DFT results

r²SCAN run on La5RhAu2 (No. 55) finished: shear modulus = 14.0 GPa, Young's modulus = 38.3 GPa, Poisson ratio = 0.37, density = 8.27 g/cm³, hydrostatic bulk modulus = 47.1 GPa, universal anisotropy index = 0.15
r²SCAN run on Pt5Al (No. 12) finished: energy of formation = -0.46 eV/atom
r2SCAN+SOC run on CaO2 (calcium dioxide) (No. 15) finished: valence spin splitting = 0.00 meV, valence spin splitting coefficient α = 0.00 eV Å, conduction spin splitting = 0.00 meV, conduction spin splitting coefficient α = 0.00 eV Å
r²SCAN run on Cs2LiIr(CN)6 (No. 225) finished: energy of formation = -0.32 eV/atom
r2SCAN+rVV10 run on Sr2LaSb2 (No. 164) finished: net moment = 0.11 μB/atom
r2SCAN+U run on Sr3PbNiO6 (No. 167) finished: shear modulus = 60.3 GPa, Young's modulus = 153 GPa, Poisson ratio = 0.27, density = 6.70 g/cm³, hydrostatic bulk modulus = 110 GPa, universal anisotropy index = 0.41
HSE06 run on C15H18N2O2S (No. 2) finished: calculated band gap = 3.95 eV
r²SCAN run on CaYPd2 (No. 123) finished: field gradient Vzz (Ca) = 0.24 ×10²¹ V/m², field gradient's asymmetry (Ca) = 0.00, quadrupole coupling size (Ca) = 0.235 MHz, highest NQR line (Ca) = 0.050 MHz, field gradient Vzz (Y) = -0.63 ×10²¹ V/m², field gradient's asymmetry (Y) = 0.00
r²SCAN run on Ti5MoIr6 (Immm) finished: states at Fermi level with spin-orbit coupling = 0.42 per eV per atom
r2SCAN shifted to the HSE06 gap run on NaPO3 (Pnma) finished: refractive index at 589 nm (along a) = 1.52, refractive index at 589 nm (along b) = 1.51, refractive index at 589 nm (along c) = 1.52; vs experiment: NaPO3 (amorphous): refractive index 1.4858 (at 546.06 nm, melt-quenched glass); NaPO3 (phase not stated): refractive index 1.478 (at 589 nm, soluble form, single index listed)
HSE06 run on TlMgBr2Cl (No. 123) finished: calculated least direct gap = 4.41 eV, calculated band gap with spin-orbit coupling = 4.00 eV, calculated least direct gap with spin-orbit coupling = 4.05 eV
HSE06 run on Y3Ag3Bi4 (No. 220) finished: calculated least direct gap = 1.07 eV, calculated band gap with spin-orbit coupling = 0.62 eV, calculated least direct gap with spin-orbit coupling = 0.77 eV
r2SCAN+rVV10 run on NH2TeF5 (No. 4) finished: field gradient Vzz (N) = -8.90 ×10²¹ V/m², field gradient's asymmetry (N) = 0.53, quadrupole coupling size (N) = 4.40 MHz, highest NQR line (N) = 3.88 MHz, field gradient Vzz (Te) = -23.2 ×10²¹ V/m², field gradient's asymmetry (Te) = 0.27
r²SCAN run on Sr3In3Sn8 (No. 71) finished: unscreened plasma energy of free electrons = 4.13 eV, least unscreened plasma energy over polarisations = 3.33 eV, lowest plasmon = 11.75 eV, plasmonic quality −ε1/ε2 at 633 nm = 0.48, sunlight absorbed by an opaque piece = 30 %, daylight through a 10 nm film = 18 %
r2SCAN+rVV10 run on HgSnSe (No. 67) finished: permittivity at 633 nm (ε1) = 13, permittivity at 633 nm (ε2) = 32
r2SCAN+U run on Sr2MnPdO6 (No. 166) finished: Curie Weiss temperature = -20 K